First-principles data

[B3PW91] MgNiC2O6 (space group R-3): theoretical VBM–CBM gap = 5.23 eV
[HSE06@PBE] magnesium silicide (Mg2Si) (space group Fm-3m): theoretical VBM–CBM gap = 0.60 eV [expt.: band gap = 0.77 eV (antifluorite, 0 K)]
[HSE] RbBrCl2 (space group R-3m), +2% biaxial strain in the (0001) plane, other dimensions held: theoretical VBM–CBM gap = 3.79 eV
[SCAN] NaLaIn2I6 (space group R3), uniaxial strain ∥ [0001]: -4.5%: theoretical VBM–CBM gap = 3.07 eV
[GGA-PBEsol] TiCo3Ni2 (space group Amm2): theoretical VBM–CBM gap = 0.00 eV
[HSE] Hg2Cu2S3Te (space group Cm): theoretical VBM–CBM gap = 0.00 eV
[HSE] SnO2 (space group I-42d): theoretical VBM–CBM gap = 4.12 eV [expt.: SnO2 (phase not stated): band gap = 3.6 eV (macroscopic bulk)]
[HSE06+D3(BJ)] C14N2H6SeS (space group P1), under an applied pressure of 6 GPa: theoretical VBM–CBM gap = 1.93 eV
[DFT-LDA] Na2SnH5F (space group I4mm): theoretical VBM–CBM gap = 0.00 eV
[rSCAN] TiMo3S2Te6 (space group P3m1), under an applied pressure of 4.5 GPa: theoretical VBM–CBM gap = 0.00 eV
[HSE] Pb3SnHgS5 (space group R3m): theoretical VBM–CBM gap = 0.83 eV
[PBEsol+DMFT] Mn2RuGa (space group P4/mmm) (remark: not the ground state): theoretical VBM–CBM gap = 0.00 eV